We ran a collision-limit estimate on PBE0-D3(BJ) on the gas-phase reaction Sn(triaz)2 → Sn(triaz) + triaz (triaz: 1,3-diisopropyltriazenido) (remark: not checked against measurements) and found that its log10 of an upper bound on the high-pressure rate constant in s⁻¹ at 200 °C is -8.3, its log10 of an upper bound on the high-pressure rate constant in s⁻¹ at 300 °C is -3.0 and its log10 of an upper bound on the high-pressure rate constant in s⁻¹ at 400 °C is 0.7.

When cyclo[CCH$_{2}$CH$_{2}$CHCCHCH$_{2}$CH]* + * → cyclo[CCCH$_{2}$CH$_{2}$CCHCH$_{2}$CH]* + H* over Ir(111) is calculated with harmonic transition-state theory on r²SCAN+rVV10//rev-vdW-DF2 (remark: the same calculation in rev-vdW-DF2 missed its lab check on barriers), the log₁₀ of the forward rate constant k$_{f}$ (s⁻¹) at 200 °C is 11.7, the log₁₀ of the forward rate constant k$_{f}$ (s⁻¹) at 300 °C is 12.0, the log₁₀ of the forward rate constant k$_{f}$ (s⁻¹) at 400 °C is 12.2 and the log10(k$_{rev}$/s⁻¹) at 300 °C, per site at unit coverages is 7.3.